Calculated properties

According to vdW-DF3-opt1, an IrRu3(10-10) slab in P6_3/mmc (9.3 Å thick film) (remark: doubtful: it includes the strain energy of another functional's geometry) has a surface energy of 3.42 J/m².
According to PBEsol+U, a Pb substitutional on vanadium in tetragonal spinel V2MnO4 in I4_1/amd (1 out of 8) (remark: not the ground state) has a spin polarisation near the Fermi level of 99.09 %, a net spin moment of the cell of 33 μB and a largest spin moment on one atom of 4.583 μB.
At the DFT (r2SCAN) level, a Ba substitutional on La (15-fold site) in SnZn5La2 in P2_1/m (1 out of 8) shows a lattice constant a of 4.571 Å, a lattice constant b of 9.135 Å, a lattice constant c of 8.711 Å, a mean distance from the doped site to its 15 nearest neighbours of 3.315 Å and a change in volume per atom of 1.629 %.
At the DFT (r2SCAN) level, the (001) surface of Fe3N2 in Pnma (11.0 Å film) shows a work function of 4.53 eV.